{"formula": "cubic CaSiO3 perovskite", "xc": "GW (G0W0 from HSE06)", "calculated largest energy gap near the Fermi level [eV]": 7.021, "calculated HOMO-LUMO energy gap ΔEHL [eV]": 7.021}
{"formula": "NiAs-type IrSn", "sg": "P63/mmc", "case": "Ca substituting for Sn, 6.25% Ca", "xc": "LAK", "density of states within about 0.4 eV of the Fermi energy [states/eV per atom]": 0.407}
{"formula": "monoclinic Y5S6", "sg": "C2/m, monoclinic", "case": "(010) slab, film thickness 17.3 Å", "xc": "LDA", "remark": "doubtful: it includes the strain energy of another functional's geometry", "surface energy σ [J/m²]": 1.71}
{"formula": "tetragonal Mg9AgIn2", "sg": "P4/mmm, tetragonal", "case": "neutral antisite Ag on the In sublattice (Ag_In), relative to the pure elements, supercell of 48 atoms", "xc": "PET-OMat-S (machine-learned potential)", "E_form [eV]": -0.07}
{"formula": "K2Sr2Ge2O7", "sg": "P-3", "xc": "mBEEF", "CBM effective mass [m_e]": 0.50}
{"formula": "Mg2Ir3Sb", "case": "(10-10) film, about 8 Å thick (on the ordered crystal's own axes)", "xc": "optB88-vdW", "WF [eV]": 4.42}
{"formula": "monoclinic Sc4SbS2", "sg": "P2_1/m, monoclinic", "xc": "r²SCAN+SOC", "density of states within about 0.4 eV of the Fermi energy [states/eV per atom]": 0.547}
{"formula": "Sr3TaTi2O9", "sg": "P-3m1", "case": "neutral Sr vacancy (site 2 of 2), 30-atom cell", "xc": "GGA-PBEsol", "density of states within about 0.4 eV of the Fermi energy [states/eV per atom]": 0.000}